DFT results

| Compound | Symmetry | System | observed | Theory | Remark | Result |
|---|---|---|---|---|---|---|
| GaSnSe3 | P-31m | - | - | rVV10 | - | mean atomic volume 27.1 Å³ per atom |
| CdCu2SnTe3Se | Cm | - | - | r²SCAN | - | density 5.919 g/cc; average nearest-neighbor distance 2.545 Å; lattice constant a 8.697 Å; cell length b 8.711 Å; cell parameter along the c axis 7.444 Å; conventional-cell β 125.3 degrees |
| ordered Mg0.75Zn0.25Se0.5Te0.5 | Amm2 | - | - | r²SCAN | - | lowest optical phonon frequency at Γ (imaginary shown as negative) 43.38 1/cm |
| ordered MgGeAs1.5P0.5 | C2 | - | - | LDA | - | mean atomic volume 23.9 Å³ per atom |
| FrLuSe2 | R-3m | - | - | SCAN+rVV10 | - | mean atomic volume 31.3 Å³ per atom |
| Sr2AlAsO6 | Fm-3m | uniaxially strained by +2% along [111] | - | PET-OMat-S (machine-learned potential) | - | energy difference ΔE with respect to the unstrained lattice 4.575 meV per atom; uniaxial normal stress (compression negative) 6.516 GPa |
| Hf2As | I4/mmm | - | - | r²SCAN+SOC | - | mean atomic volume 19.4 Å³ per atom |
| Cd6ZnS2Se5 | R3m | - | - | Stillinger-Weber (force field) | - | mean atomic volume 26.1 Å³ per atom |
| Ag2Pb2S3 | C2/m | - | - | HSE06 | - | formation energy per atom -0.35 eV per atom |
| WNi6Zn | P4/mmm | ε_biax = +2% in the (001) plane, all other strains zero | - | PET-OMat-S (machine-learned potential) | without LO-TO splitting | top zone-centre optical mode 256 1/cm |
| Rb2TiCl4Br2 | I4/mmm | +1.6% (001) biaxial strain | - | HSE06 | - | mean atomic volume 31.5 Å³ per atom |
| TiPtS2Se2 | P-3m1 | - | - | rVV10 | - | formation energy per atom -0.85 eV per atom |
| LiAlC | F-43m | - | - | mTASK | - | computed minimum direct energy gap 4.239 eV |
| Ni8AgAu | P2/m | - | - | r²SCAN | - | lattice constant a 4.508 Å; cell length b 2.597 Å; cell parameter along the c axis 10.46 Å; density 10.61 g/cc; average nearest-neighbor distance 2.461 Å; conventional-cell β 98.30 degrees |
| hcp silver | P63/mmc | strained +2.25% in shear between [0001] and [11-20] | unstrained Ag (Fm-3m): band gap = 0 eV (a metal, no gap) | HSE12s | - | computed band-gap energy 0.00 eV |
| Cd4Zn2SSe5 | P3m1 | - | - | GGA-PBEsol | - | θD from elastic constants 206.1 K |
| Pd9MgZn2 | P-3m1 | - | - | AM05 | - | formation energy per atom -0.35 eV per atom |
| CsInTe2 | I-4m2 | - | - | GGA-PBEsol | - | hole conductivity effective mass (directional harmonic mean) 0.743 mₑ; polycrystalline shear modulus in the Voigt-Reuss-Hill approximation 12.34 GPa; Hill-averaged Young's modulus 31.34 GPa; elastic modulus C11 48.69 GPa; elastic modulus C12 8.11 GPa |
| CaB2ZrO6 | R-3c | - | - | LDA | - | electron band mass 1.79 mₑ |
| CdZn6S7 | R3m | - | - | r²SCAN | without LO-TO splitting | top zone-centre optical mode 348 1/cm |
| ordered In0.75Ga0.25P0.5As0.5 | Amm2 | - | - | r²SCAN | - | lowest optical phonon frequency at Γ (imaginary shown as negative) 47.43 1/cm |
| CaZnSbH | R-3m | - | - | LDA | - | hole conductivity effective mass (directional harmonic mean) 0.152 mₑ |
| Sc2HfN3 | P-3m1 | - | - | GGA-PBEsol | - | lowest optical phonon frequency at Γ (imaginary shown as negative) 142.1 1/cm |
| ZnPtAs | F-43m | - | - | r²SCAN | - | density 10.53 g/cc; average nearest-neighbor distance 2.580 Å; lattice constant a 5.959 Å; average Zn-site bond length (4 nearest neighbors) 2.580 Å |